Calculated properties

Within r2SCAN meta-GGA, Co4Pd3Ru (Immm) is found to have a spin polarisation near the Fermi level of -58.43 % and a largest spin moment on one atom of 2.087 μB. tetragonal CaNiO2 (P4/mmm) (pressure: 12 GPa) was studied in LDA (VWN) (remark: doubtful), where its spin polarisation near the Fermi level equals -33.13 %. Within DFT (PBEsol), tetragonal PdCoAu6 (I4/mmm) is found to have a spin polarisation near the Fermi level of -60.60 % and a largest spin moment on one atom of 1.879 μB. Within TM, cubic Cs2KVBr6 (Fm-3m) (in the Cs2KVCl6 lattice) is found to have a spin polarisation near the Fermi level of 100 % and a largest spin moment on one atom of 1.835 μB. hexagonal SmAgPb (P6_3mc) (shear strain of +2.25% between the [1-100] and [0001] directions) was studied in DFT (PBEsol), where its spin polarisation near the Fermi level equals 84.91 %, its largest spin moment on one atom equals 5.625 μB and its shear stress equals 0.708 GPa. Within DFT-LDA, tetragonal Y2Ni3MnGe4 (P-4m2) (remark: doubtful) is found to have a spin polarisation near the Fermi level of 11.30 %. Within DFT (PBEsol), FeIr3 (P63/mmc) (remark: not the ground state) is found to have a spin polarisation near the Fermi level of 43.99 % and a largest spin moment on one atom of 2.318 μB. Within GW (G0W0 from PBE), Fe (Fm-3m) (+1.5% uniaxial strain along [111], other dimensions held) is found to have a spin polarisation near the Fermi level of -3.74 %. Within MS-B86bl, cubic HfCo2Sn (Pm-3m) is found to have a spin polarisation near the Fermi level of 63.83 % and a largest spin moment on one atom of 1.158 μB. rhombohedral TiTaCr2C4 (R-3m) (in the ZrTaCr2C4 lattice) was studied in DFT (PBEsol), where its spin polarisation near the Fermi level equals 47.42 %. infinite-layer CaFeO2 (P4/mmm) (pressure: 4 GPa) was studied in OFR2, where its spin polarisation near the Fermi level equals -63.72 % and its largest spin moment on one atom equals 2.907 μB. tetragonal FeRu5Si4 (P4/mmm) was studied in mBEEF (remark: not the ground state), where its spin polarisation near the Fermi level equals -4.40 % and its largest spin moment on one atom equals 3.299 μB. Within HSEsol, RuPtAgAl (F-43m) is found to have a spin polarisation near the Fermi level of -48.28 % and a largest spin moment on one atom of 1.667 μB. Within HSE06 hybrid DFT, tetragonal Co3Sn2Sb (P4/mmm) is found to have a spin polarisation near the Fermi level of 10.82 % and a largest spin moment on one atom of 1.521 μB. Within MN15-L, Hf3VSe8 (R-3m) is found to have a spin polarisation near the Fermi level of 81.02 %. tetragonal CrPd9Au2 (I4/mmm) (ordering with I4/mmm symmetry, 67% of pairs unlike) was studied in mBEEF, where its spin polarisation near the Fermi level equals 25.51 %. Within r2SCAN meta-GGA, VTaSe4 (P2/c) is found to have a spin polarisation near the Fermi level of 82.55 % and a largest spin moment on one atom of 1.940 μB. Within r2SCAN meta-GGA, orthorhombic Re5Fe (Cmmm) is found to have a spin polarisation near the Fermi level of -7.76 %, a shear modulus (Hill average) of 154.8 GPa, a Young's modulus (Hill average) of 402.1 GPa, a Poisson's ratio (Hill average) of 0.299, a longitudinal speed of sound in a polycrystal of 5.301 km/s and a transverse speed of sound in a polycrystal of 2.839 km/s. Within MGGAC, rhombohedral Rb2MoWCl12 (R-3m) is found to have a spin polarisation near the Fermi level of 89.91 % and a largest spin moment on one atom of 1.288 μB. Within optB88-vdW, tetragonal V2CoNiSi2 (P-4m2) (under biaxial strain of +1% in the (001) plane, other dimensions fixed) (remark: doubtful) is found to have a spin polarisation near the Fermi level of 45.45 %. Within r²SCAN+D3(BJ), rhombohedral FeCl2F6 (R-3) (in the OsCl2F6 lattice) is found to have a spin polarisation near the Fermi level of 99.89 % and a largest spin moment on one atom of 2.513 μB. TlCoF6 (R-3) was studied in DFT (PBEsol), where its spin polarisation near the Fermi level equals -99.89 % and its largest spin moment on one atom equals 3.083 μB. Mn4AuC2As (P-6m2) was studied in r2SCAN meta-GGA, where its spin polarisation near the Fermi level equals -12.94 %, its shear modulus (Hill average) equals 73.62 GPa, its Young's modulus (Hill average) equals 187.7 GPa, its elastic constant C11 equals 258.7 GPa, its elastic constant C12 equals 116.4 GPa and its elastic constant C13 equals 84.21 GPa. trigonal Ti2WPt3 (P3m1) was studied in r2SCAN meta-GGA, where its spin polarisation near the Fermi level equals 19.65 % and its largest spin moment on one atom equals 0.668 μB. rhombohedral CuGeF6 (R-3) was studied in DFT (PBEsol), where its spin polarisation near the Fermi level equals -99.20 % and its largest spin moment on one atom equals 0.773 μB. Within r²SCAN+D3(BJ), rhombohedral Hf2VS6 (R-3) is found to have a spin polarisation near the Fermi level of 93.98 % and a largest spin moment on one atom of 1.207 μB. tetragonal Tm2PdPtBi2 (P-4m2) (in the Tm2PdPtSb2 lattice) was studied in r2SCAN meta-GGA, where its spin polarisation near the Fermi level equals -81.33 % and its largest spin moment on one atom equals 1.722 μB. Within DFT-LDA, orthorhombic La2CuN3 (Immm) (remark: doubtful) is found to have a spin polarisation near the Fermi level of -13.81 %. tetragonal MnCo2Ni9 (P4/mmm) (pressure: 4 GPa) was studied in DFT (PBEsol), where its spin polarisation near the Fermi level equals -53.37 %, its shear modulus (Hill average) equals 114.3 GPa, its Young's modulus (Hill average) equals 295.9 GPa, its elastic constant C11 equals 332.4 GPa, its elastic constant C12 equals 194.5 GPa and its elastic constant C13 equals 193.8 GPa. cubic Zn3CuO4 (P-43m) was studied in DFT-LDA, where its spin polarisation near the Fermi level equals -69.47 % and its largest spin moment on one atom equals 0.476 μB. Within BEEF-vdW, tetragonal Pt5NiAu4 (P4/mmm) (remark: doubtful) is found to have a spin polarisation near the Fermi level of -23.26 %. Within OFR2, tetragonal Pt2NiZn (I4/mmm) (ferromagnetic order) is found to have a spin polarisation near the Fermi level of -51.62 % and a largest spin moment on one atom of 0.844 μB.